First-principles data

formula; space group; functional; result
AlPdZr; Pnma; r2SCAN meta-GGA; "unsigned quadrupole coupling constant (QCC) of Pd 86.4 MHz; frequency of the uppermost Pd NQR line 25.9 MHz; principal component of the electric field gradient at the aluminum site 0.82 ×10²¹ V/m²; EFG asymmetry parameter η at the Al site 0.27; unsigned quadrupole coupling constant (QCC) of Al 2.92 MHz; frequency of the uppermost Al NQR line 0.864 MHz"
Ba2LuCrO6; Fm-3m; r²SCAN+U; "unsigned quadrupole coupling constant (QCC) of Lu 109 MHz; frequency of the uppermost Lu NQR line 23.3 MHz; principal component of the electric field gradient at the chromium site -9.57 ×10²¹ V/m²; EFG asymmetry parameter η at the Cr site 0.00; unsigned quadrupole coupling constant (QCC) of Cr 34.7 MHz; frequency of the uppermost Cr NQR line 17.4 MHz"
PtSbSr; P-6m2; r²SCAN+rVV10; "unsigned quadrupole coupling constant (QCC) of Sb 64.2 MHz; frequency of the uppermost Sb NQR line 19.3 MHz"
Ba6NiPd2; C2/m; r²SCAN+rVV10; "unsigned quadrupole coupling constant (QCC) of Pd 20.9 MHz; frequency of the uppermost Pd NQR line 6.26 MHz"
Ni2Zn3Si; Fd-3m; r2SCAN meta-GGA; "unsigned quadrupole coupling constant (QCC) of Zn 16.6 MHz; frequency of the uppermost Zn NQR line 4.87 MHz; principal component of the electric field gradient at the silicon site -5.23 ×10²¹ V/m²; EFG asymmetry parameter η at the Si site 0.00"
H8MgSr3; P63mc; r2SCAN meta-GGA; "unsigned quadrupole coupling constant (QCC) of Mg 2.39 MHz; frequency of the uppermost Mg NQR line 0.717 MHz"
C14H18N2OS; P-1; r²SCAN+rVV10; "unsigned quadrupole coupling constant (QCC) of S 34.2 MHz; frequency of the uppermost S NQR line 18.7 MHz"
AlGaNa2Te4; I-4; r²SCAN+rVV10; "unsigned quadrupole coupling constant (QCC) of Al 4.52 MHz; frequency of the uppermost Al NQR line 1.36 MHz; principal component of the electric field gradient at the tellurium site -30.4 ×10²¹ V/m²; EFG asymmetry parameter η at the Te site 0.97"
CuHf2LaP4; Cmcm; r2SCAN meta-GGA; "unsigned quadrupole coupling constant (QCC) of Hf 129 MHz; frequency of the uppermost Hf NQR line 26.7 MHz; principal component of the electric field gradient at the copper site 1.79 ×10²¹ V/m²; EFG asymmetry parameter η at the Cu site 0.99; unsigned quadrupole coupling constant (QCC) of Cu 9.54 MHz; frequency of the uppermost Cu NQR line 5.50 MHz"
CaNb2Rh3; P4/mmm; r2SCAN meta-GGA; "unsigned quadrupole coupling constant (QCC) of Nb 15.5 MHz; frequency of the uppermost Nb NQR line 2.59 MHz"
NiPd4Cu; P4/mmm; r2SCAN meta-GGA; "unsigned quadrupole coupling constant (QCC) of Cu 5.24 MHz; frequency of the uppermost Cu NQR line 2.62 MHz"
Pt6VZn; P4/mmm; r2SCAN meta-GGA; "unsigned quadrupole coupling constant (QCC) of Zn 2.66 MHz; frequency of the uppermost Zn NQR line 0.798 MHz"